DFT results

RuTiSr<sub>2</sub>O<sub>6</sub> (P4/mmm, tetragonal)
functional: DFT (PBEsol)
remark: doubtful
spin polarisation near the Fermi level: 18.53 %
largest local spin magnetic moment μ<sub>spin</sub>: 0.343 μ_B

PdCoGeSi (Pmm2, orthorhombic), on the lattice of CoNiGeSi
functional: DFT (PBE)
remark: doubtful
spin polarisation near the Fermi level: -35.05 %

NiFe<sub>5</sub>O<sub>8</sub> (R-3m, rhombohedral), -0.5% biaxial strain in the (0001) plane
functional: DFT (PBE)
remark: not the ground state
spin polarisation near the Fermi level: -16.94 %
average in-plane stress (tensile positive): 10.98 GPa

VSSe (P3m1), -0.8% biaxial strain in the (0001) plane
functional: PBE+D3(BJ)
spin polarisation near the Fermi level: 0.28 %
strain energy: 1.279 meV/atom
average in-plane stress (tensile positive): -1.323 GPa

Pd<sub>3</sub>Co (Pm-3m, cubic), on the lattice of Pd3Ir
functional: DFT (PBE)
spin polarisation near the Fermi level: -69.92 %
polycrystalline shear modulus in the Voigt-Reuss-Hill approximation: 54.98 GPa
VRH Young's modulus: 145.6 GPa
elastic stiffness coefficient c<sub>11</sub>: 181.5 GPa
elastic stiffness coefficient c<sub>12</sub>: 116.4 GPa
elastic stiffness coefficient c<sub>44</sub>: 78.07 GPa

PrSbTe (P4/nmm, tetragonal)
functional: WC
spin polarisation near the Fermi level: 95.14 %
largest local spin magnetic moment μ<sub>spin</sub>: 2.006 μ_B

Al<sub>2</sub>YTiO<sub>6</sub> (P-3m1, trigonal)
functional: DFT-LDA
spin polarisation near the Fermi level: 99.88 %
largest local spin magnetic moment μ<sub>spin</sub>: 0.708 μ_B

Cr<sub>3</sub>Ti<sub>3</sub>C<sub>2</sub>N<sub>4</sub> (P3m1, trigonal)
functional: revPBE
spin polarisation near the Fermi level: 28.29 %

Pt<sub>2</sub>Co<sub>3</sub>Re<sub>3</sub> (Amm2, orthorhombic)
functional: DFT (PBEsol)
spin polarisation near the Fermi level: -11.71 %
largest local spin magnetic moment μ<sub>spin</sub>: 1.363 μ_B

VTiCa<sub>2</sub>O<sub>6</sub> (P4/mmm, tetragonal)
functional: DFT (PBEsol)
spin polarisation near the Fermi level: 38.76 %

Co<sub>9</sub>NbTaTi (Amm2, orthorhombic)
functional: DFT (PBE)
remark: doubtful
spin polarisation near the Fermi level: -46.79 %

cubic monostrontium ruthenate
functional: MS2
spin polarisation near the Fermi level: -65.74 %
largest local spin magnetic moment μ<sub>spin</sub>: 1.337 μ_B
lab value: SrRuO3 (perovskite, Pnma): ordered moment 1.4 μB (for Ru, neutron diffraction)